{"formula": "rutile vanadium dioxide(1 0 0)", "case": "11.5 Å film", "xc": "PET-OMat-S (machine-learned potential)", "specific surface energy [J m-2]": 1.0}
{"formula": "RuCuAl4(1 0 0)", "sg": "P4/nmm, #129", "case": "6.2 Å film", "xc": "DFT (PBE)", "specific surface energy [J m-2]": 1.3}